First-principles data

Task: estimate the LAK on r²SCAN geometries result for an O atom (bonded to 2 In and 1 Ga; 3.02 Å from the defect) at interstitial H (charge -1; as H on metal; nearest metals Ga at 1.9 Å, In at 1.9 Å, Ga at 3.0 Å, Ga at 3.2 Å and Ga at 3.3 Å) in amorphous In-Ga-Zn oxide (In:Ga:Zn = 2:3:1) (remark: such values missed their lab check; a learned potential made the glass; usually not the lowest form at this charge).
Answer: nuclear quadrupole coupling constant C_Q of ¹⁷O 5.03 MHz

Q: What does HSE06 on r²SCAN geometries give for an O atom (bonded to 3 Ga; 3.47 Å from the defect) at an O vacancy holding two H (charge 0; as two H on metals; the missing O was bonded to 2 Ga and 2 Zn; nearest metals Zn at 1.7 Å, Ga at 2.0 Å, Ga at 2.2 Å, Zn at 2.4 Å and Zn at 3.5 Å) in amorphous Ga-Zn oxide (Ga:Zn = 2:1) (remark: such values missed their lab check; a learned potential made the glass)?
A: The nuclear quadrupole coupling constant C_Q of ¹⁷O is 4.82 MHz.

Q: What does LAK on r²SCAN geometries give for an O atom (bonded to 1 In and 2 Ga at 1.81 to 2.30 Å) in amorphous oxide of In and Ga in the atomic ratio 1:5 (defect-free, quenched sample 3) (remark: such values missed their lab check; a learned potential made the glass)?
A: The nuclear quadrupole coupling constant C_Q of ¹⁷O is 5.27 MHz.

Q: What does r²SCAN with semicore states give for an O atom (bonded to 2 Ga and 1 Zn at 1.84 to 2.00 Å) in a-In–Ga–Zn–O with cation ratio In:Ga:Zn = 3:2:1 (defect-free, quenched sample 8) (remark: such values missed their lab check; a learned potential made the glass)?
A: The nuclear quadrupole coupling constant C_Q of ¹⁷O is 5.73 MHz.

Task: estimate the r²SCAN with semicore states result for an O atom (bonded to 2 In and 1 Ga at 1.91 to 2.16 Å) in amorphous In-Ga-Zn oxide (In:Ga:Zn = 1:4:1) (defect-free, quenched sample 4) (remark: such values missed their lab check; a learned potential made the glass).
Answer: nuclear quadrupole coupling constant C_Q of ¹⁷O 3.67 MHz

Task: estimate the r2SCAN result for an O atom (neighbours Ga at 1.87 Å (which has 4 O), Ga at 1.91 Å (4 O), In at 2.33 Å (6 O), In at 2.37 Å (7 O); 3.96 Å from the defect) at an O vacancy (charge 0; the missing O was bonded to 3 In and 1 Ga; nearest metals In at 2.0 Å, In at 2.1 Å, In at 2.1 Å, Ga at 2.3 Å and Ga at 4.0 Å) in amorphous oxide of In and Ga in the atomic ratio 2:1 (remark: such values missed their lab check; a learned potential made the glass; it may ionize in a larger cell).
Answer: nuclear quadrupole coupling constant C_Q of ¹⁷O -3.99 MHz and asymmetry ηQ of the quadrupole coupling tensor 0.13

Task: estimate the HSE06 on r²SCAN geometries result for an O atom (bonded to 3 Ga; 2.77 Å from the defect) at an O vacancy (charge 0; the missing O was bonded to 3 Ga; nearest metals Ga at 1.5 Å, Ga at 1.5 Å, Ga at 2.4 Å, Ga at 2.9 Å and Ga at 3.3 Å) in amorphous oxide of Ga and Zn in the atomic ratio 5:1 (remark: such values missed their lab check; a learned potential made the glass).
Answer: nuclear quadrupole coupling constant C_Q of ¹⁷O 6.20 MHz